Calculated properties

Within hybrid DFT (HSE06), hexagonal Ta6GaAl in P-6m2 (remark: doubtful: it includes the strain energy of another functional's geometry) is found to have a heat of formation of -0.05 eV atom⁻¹.

Experiment gives CdSe (P63mc) a formation enthalpy of -144.8 kJ/mol. zinc-blende CdSe in F-43m was studied in RPA@r²SCAN, where its heat of formation equals -0.72 eV atom⁻¹.

tetragonal Ba2Au3Se2Te2 in I4/mmm was studied in hybrid DFT (HSE06) (remark: doubtful: it includes the strain energy of another functional's geometry), where its heat of formation equals -0.78 eV atom⁻¹.

tetragonal Ti5Mo4Ir in P4/mmm was studied in PET-OMAD-S (machine-learned potential), where its heat of formation equals -0.26 eV atom⁻¹.

monoclinic InAl2As2Sb in Cm was studied in hybrid DFT (HSE06), where its heat of formation equals -0.43 eV atom⁻¹.

orthorhombic Sr2SnP2 in Immm was studied in BLYP (remark: doubtful: it includes the strain energy of another functional's geometry), where its heat of formation equals -0.81 eV atom⁻¹.

trigonal Cs3H2F in P-3m1 was studied in DFT (PBEsol), where its heat of formation equals -1.02 eV atom⁻¹.

hexagonal ScTiZr6 in P-6m2 was studied in RPA@r²SCAN, where its heat of formation equals 0.00 eV atom⁻¹.

PdTi2Te4 in C2/m was studied in DFT (PBEsol), where its heat of formation equals -0.65 eV atom⁻¹.

Within SevenNet-l3i5 (machine-learned potential), tetragonal MgMn2Pt9 in P4/mmm is found to have a heat of formation of -0.43 eV atom⁻¹.

Within hybrid DFT (HSE06), tetragonal Sc2FeZn4Ge2 in I4/mmm (ferromagnetic) (remark: doubtful: it includes the strain energy of another functional's geometry) is found to have a heat of formation of -0.36 eV atom⁻¹.

monoclinic Na2ScPSe2S2 in P2/m was studied in MS2 (remark: doubtful: it includes the strain energy of another functional's geometry), where its heat of formation equals -1.04 eV atom⁻¹.